Within ωB97X-D3(BJ), gaseous Cu(nacnac)(C2H4)⁺ (doublet, cation of: (N,N'-dimethyl-2,4-pentanediiminato)(ethylene)copper) is found to have a Cu-N distance (center to ligand) of 1.987 Å, a Cu-C distance (center to ligand) of 2.045 Å, a C2H4-Cu-N angle of 131 degrees and a N-Cu-N angle of 99 degrees.
the transition state of the gas-phase protolysis Cu(dmap)2 + CH3OH → Cu(CH3O)(dmap) + Hdmap (doublet path; Hdmap: 1-dimethylamino-2-propanol, dmap: 1-dimethylamino-2-propoxide) was studied in ωB97X-D3(BJ), where its Cu-N distance (breaking bond) equals 2.05 Å, its Cu-N Mayer bond order (breaking bond) equals 0.77, its H-O distance (breaking bond) equals 1.34 Å, its H-O Mayer bond order (breaking bond) equals 0.35, its Cu-O distance (forming bond) equals 2.15 Å and its Cu-O Mayer bond order (forming bond) equals 0.37.
the reactant complex of the gas-phase ligand exchange Cu(iPr-amd) + SiCl4 → CuCl + SiCl3N(C(CH3)(NCH(CH3)2))(CH(CH3)2) (singlet; iPr-amd: N,N'-diisopropylacetamidinate) was studied in ωB97X-D3(BJ), where its Cu-N distance (bond that the reaction breaks) equals 2.01 Å, its Cu-N Mayer bond order (bond that the reaction breaks) equals 0.94, its Si-Cl distance (bond that the reaction breaks) equals 2.06 Å, its Si-Cl Mayer bond order (bond that the reaction breaks) equals 1.06, its Cu-Cl distance (bond that the reaction forms) equals 2.27 Å and its Cu-Cl Mayer bond order (bond that the reaction forms) equals 0.40.